At the HSE level, a neutral nickel-on-palladium antisite (Ni_Pd) in PdNi2S4 (space group I4_1/amd) (supercell size: 28 atoms) shows a density of states within about 0.4 eV of the Fermi level of 0.377 states/eV per atom.
According to DFT-LDA, a platinum atom occupying a cobalt lattice site (Pt_Co) (4-fold site) in FeCo6P4 (space group P-6m2) (on 1 of 18 sublattice sites) (remark: not the ground state) has a density of states within about 0.4 eV of the Fermi level of 0.845 states/eV per atom, a spin polarisation near the Fermi level of -38.70 %, a net spin moment of the cell of 7.374 μB and a largest spin moment on one atom of 2.651 μB.
At the optB88-vdW level, V4MoPt5 (space group P4/mmm) shows a density of states within about 0.4 eV of the Fermi level of 0.868 states/eV per atom.
According to r2SCAN+SOC, a neutral Ag-on-In antisite (4-fold site) in Sr2Ag4In3Al (space group P-4m2) (30-atom cell) has a density of states within about 0.4 eV of the Fermi level of 0.469 states/eV per atom.
According to GGA-PBEsol, neutral interstitial oxygen (O_i) in Y3PtAl3Ge2 (space group P-62m) (supercell size: 27 atoms) has a density of states within about 0.4 eV of the Fermi level of 0.382 states/eV per atom.
According to r²SCAN, Ba3ScFe2O9 (space group P-3m1) has a density of states within about 0.4 eV of the Fermi level of 0.185 states/eV per atom and a largest spin moment on one atom of 2.983 μB.
At the r²SCAN level, Cu9Co2Sb (space group P-3m1) (remark: not the ground state; doubtful) shows a density of states within about 0.4 eV of the Fermi level of 0.351 states/eV per atom and an energy of mixing from Cu3Sb and Cu3Co in the Pm-3m structure of 22.00 meV/atom.
At the HSE level, Ga substituting for Si (5-fold site) in Sr2Pd4ZnSi3 (space group P-4m2) (16.7% Ga) shows a density of states within about 0.4 eV of the Fermi level of 0.384 states/eV per atom.
According to r²SCAN, a beryllium atom occupying a silicon lattice site (Be_Si) (12-fold site) in TiSi2 (space group C2/c) (on 1 of 20 sublattice sites) has a density of states within about 0.4 eV of the Fermi level of 0.246 states/eV per atom.
According to GGA-PBEsol, a zinc atom occupying an aluminum lattice site (Zn_Al) in Sc6Al2CO (space group Fm-3m) (on 1 of 8 sublattice sites) has a density of states within about 0.4 eV of the Fermi level of 0.435 states/eV per atom.
According to GGA-PBEsol, neutral interstitial oxygen (O_i) in Ta5Mo (space group P4/mmm) (supercell size: 24 atoms) has a density of states within about 0.4 eV of the Fermi level of 0.956 states/eV per atom.
At the r2SCAN+SOC level, a neutral W-on-Mo antisite (next to 8 Mo) in W2Mo5 (space group I4/mmm) (35-atom cell) shows a density of states within about 0.4 eV of the Fermi level of 0.529 states/eV per atom.